Si6Ge3CSn2 (space group Cm), (001) plane strained biaxially by -0.75%
functional: GFN1-xTB (tight binding)
energy relative to the unstrained cell: 0.952 meV/atom
mean in-plane stress, positive in tension: -0.959 GPa

zinc-blende Si0.5Ge0.5, biaxially strained by +1.6% in the (110) plane, cell otherwise fixed
functional: Tersoff (force field)
energy relative to the unstrained cell: 7.014 meV/atom
mean in-plane stress, positive in tension: 3.187 GPa

TaZrSi2 (space group R-3m), (0001) plane strained biaxially by -1%
functional: WC
remark: doubtful: it includes the strain energy of another functional's geometry
energy relative to the unstrained cell: 1.544 meV/atom

BaAlBO3F2 (space group P-62c), under uniaxial strain of -1.5% in the [0001] direction
functional: PET-OMAD-S+D3(BJ) (machine-learned potential)
energy relative to the unstrained cell: 0.761 meV/atom
uniaxial stress, positive in tension: -1.423 GPa

ordered In0.5Ga0.5Se0.75Te0.25 (space group P3m1), (0001) plane strained biaxially by -1.6%
functional: PET-MAD-S 1.6+D3(BJ) (machine-learned potential)
energy relative to the unstrained cell: 4.349 meV/atom
mean in-plane stress, positive in tension: -1.568 GPa

Ti4CoNiCu2 (space group P4mm), (110) plane strained biaxially by +3.6%
functional: EAM (force field)
energy relative to the unstrained cell: 22.52 meV/atom
mean in-plane stress, positive in tension: 6.243 GPa

MnFeCo2Ni4 (space group Pmm2), under uniaxial strain of +2% in the [100] direction
functional: MACE-MPA-0 (machine-learned potential)
energy relative to the unstrained cell: 2.008 meV/atom
uniaxial stress, positive in tension: 2.982 GPa

NbMnN (space group I4_1md), (001) plane strained biaxially by -1%
functional: PET-OMat-S (machine-learned potential)
energy relative to the unstrained cell: 2.926 meV/atom
mean in-plane stress, positive in tension: -3.584 GPa

InGaAlP3 (space group P3m1), (0001) plane strained biaxially by -3%
functional: PBE
energy relative to the unstrained cell: 21.18 meV/atom
mean in-plane stress, positive in tension: -5.201 GPa

tetragonal PbTiO3 (space group P4mm), -1% biaxial strain in the (001) plane
functional: PET-MAD-S 1.6 (machine-learned potential)
energy relative to the unstrained cell: 0.893 meV/atom
mean in-plane stress, positive in tension: -0.999 GPa

Li2AuSn (space group F-43m), (111) plane strained biaxially by +1.2%
functional: SevenNet-l3i5 (machine-learned potential)
energy relative to the unstrained cell: 1.373 meV/atom
mean in-plane stress, positive in tension: 1.035 GPa

Na2MoO4 (space group Fd-3m), -1.5% biaxial strain in the (111) plane
functional: PBE
energy relative to the unstrained cell: 2.126 meV/atom
mean in-plane stress, positive in tension: -1.468 GPa